amorphous HfO2 with 6.7 OH per 100 Å² of surface, reaction O-H* + Hf(NMe2)4 → O-Hf(NMe2)3* + HNMe2 (Hf(NMe2)4 = tetrakis(dimethylamido)hafnium) at a full inhibitor layer of bis(dimethylamino)dimethylsilane (bound by SiMe2(NMe2)2 + H* → SiC4H12N* + C2H7N; 1.7 per nm²), less one molecule per cell,, 1.19 nm² cell; r²SCAN+rVV10 (remark: one patch of a glass that a learned potential made; other bonds change too); Bader charge of the reacting H atom at the transition state: 0.57 e; Bader charge of the reacting Hf atom at the transition state: 2.50 e; Bader charge of the reacting N atom at the transition state: -1.21 e
amorphous SiO2 with 4.1 OH per 100 Å² of surface, reaction O-H* + RuO4 → O-RuO3(OH)* at a full inhibitor layer of benzotriazole (bound by benzotriazole + OH* → C6H4N3* + H2O; 2.1 per nm²), less one molecule per cell,, 1.45 nm² cell; r²SCAN+rVV10 (remark: one patch of a glass that a learned potential made; the reference layer relaxed to a lower form; the slab has a lower form); Bader charge of the reacting H atom at the transition state: 0.65 e; Bader charge of the reacting Ru atom at the transition state: 2.39 e
amorphous TiO2 with 4.1 OH per 100 Å² of surface, reaction O-H* + TiCl4 → O-TiCl3* + HCl, 1.46 nm² cell; r²SCAN+rVV10 (remark: one patch of a glass that a learned potential made); Bader charge of the reacting H atom at the transition state: 0.49 e; Bader charge of the reacting Ti atom at the transition state: 2.15 e; Bader charge of the reacting Cl atom at the transition state: -0.54 e